First-principles data

According to LDA, HgZrO2Se (P4/mmm) has a density of states N(E) averaged over approximately E_F ± 0.2 eV of 0.307 states/eV per atom.
According to PET-MAD-S 1.6 (machine-learned potential), tetragonal TaCu (P4/nmm) has a formation energy from the elements of 0.1 eV atom⁻¹.
At the HSE06@PBE level, tetragonal BaSr2Sn3O9 (P4/mmm) (uniaxially strained by +2.4% along [110]) shows a calculated minimum vertical band gap of 3.290 eV.
At the PET-MAD-S 1.6 (machine-learned potential) level, rhombohedral Cd2AlIn3O8 (R-3m) (+1.2% (0001) biaxial strain) shows a volume of 13 Å^3/atom.